We ran B2GP-PLYP-D3(BJ)//ωB97X-D3(BJ) on dissociative electron attachment to gas-phase GaCl2(OCH2CF3) yielding GaCl(OCH2CF3)⁻ + Cl (remark: not checked against measurements) and found that its thermochemical reaction threshold ΔE(0 K) is 1.10 eV.

We ran r2SCAN-D4//ωB97X-D3(BJ) on the gas-phase dissociative electron attachment e⁻ + ZrCpF → ZrF + Cp⁻ (remark: not checked against measurements; a ground state's spin is unsure) and found that its thermochemical reaction threshold ΔE(0 K) is 2.97 eV.

We ran r2SCAN-D4//ωB97X-D3(BJ) on the gas-phase dissociative ionization e⁻ + SiMe2(OtBu) → SiMe2⁺ + OtBu + 2 e⁻ (remark: not checked against measurements) and found that its thermochemical reaction threshold ΔE(0 K) is 11.40 eV.

When the gas-phase dissociative ionization e⁻ + InMe3(SMe2) → InMe3⁺ + Me2S + 2 e⁻ is calculated with B2GP-PLYP-D3(BJ)//ωB97X-D3(BJ) (remark: not checked against measurements), the thermochemical reaction threshold ΔE(0 K) is 8.56 eV.

When the gas-phase dissociative electron attachment e⁻ + Sb(vinyl)Cl2 → SbCl2 + C2H3⁻ is calculated with ωB97M-V//ωB97X-D3(BJ) (remark: not checked against measurements), the thermochemical reaction threshold ΔE(0 K) is 2.11 eV.

We ran CCSD(T)//ωB97X-D3(BJ) on the gas-phase dissociative electron attachment e⁻ + Mo(allyl) → Mo⁻ + allyl (remark: not checked against measurements) and found that its thermochemical reaction threshold ΔE(0 K) is 1.12 eV.

When the gas-phase dissociative electron attachment e⁻ + GaMe(NH2) → Ga(NH2) + CH3⁻ is calculated with PBE0-D3(BJ)//ωB97X-D3(BJ) (remark: not checked against measurements), the thermochemical reaction threshold ΔE(0 K) is 1.22 eV.

We ran ωB97M-V//ωB97X-D3(BJ) on the gas-phase dissociative electron attachment e⁻ + SbMe3 → SbMe2 + CH3⁻ (remark: not checked against measurements) and found that its thermochemical reaction threshold ΔE(0 K) is 2.45 eV.

When the gas-phase ion-pair formation e⁻ + MoO2Cl(OEt) → MoO2Cl⁻ + OEt⁺ (rearranged) + e⁻ is calculated with PBE0-D3(BJ)//ωB97X-D3(BJ) (remark: not checked against measurements; a ground state's spin is unsure), the thermochemical reaction threshold ΔE(0 K) is 8.00 eV.

We ran B2GP-PLYP-D3(BJ)//ωB97X-D3(BJ) on the gas-phase ion-pair formation e⁻ + NiCpH → NiCp⁺ + H⁻ + e⁻ (remark: not checked against measurements) and found that its thermochemical reaction threshold ΔE(0 K) is 9.07 eV.

When the gas-phase dissociative electron attachment e⁻ + AlMe2(CH2Ph) → AlMe(CH2Ph)⁻ + CH3 is calculated with PBE0-D3(BJ)//ωB97X-D3(BJ) (remark: not checked against measurements), the thermochemical reaction threshold ΔE(0 K) is 2.27 eV.

We ran ωB97M-V//ωB97X-D3(BJ) on dissociative electron attachment to gas-phase IrOBr3 yielding IrBr3⁻ + O (remark: not checked against measurements; unsure, as CCSD(T) disagrees; a ground state's spin is unsure) and found that its thermochemical reaction threshold ΔE(0 K) is 0.24 eV.